{"compound": "SrY₂Si₃O₁₀", "space_group": "P-1, no. 2", "method": "HSE06", "theoretical band gap [eV]": 6.86}
{"compound": "chalcopyrite BeGeAs₂", "method": "HSE06", "theoretical least direct gap [eV]": 1.69}
{"compound": "Ba₂ZnSi₃", "space_group": "Fmmm, no. 69", "method": "r2SCAN", "ratio of the second-greatest to the greatest of the three principal plasma energies": 0.92, "share of sunlight that a flat surface absorbs [%]": 60, "transmittance of daylight through a film 10 nm thick [%]": 36, "plasmonic quality −ε1/ε2 at 633 nm": 0.00, "reflectance at 633 nm [%]": 32, "contrast of the reflectance between polarisations at 633 nm [points]": 16}
{"compound": "HfTaRe₂(110) surface", "space_group": "Fm-3m, no. 225", "method": "r2SCAN", "work function [eV]": 4.58}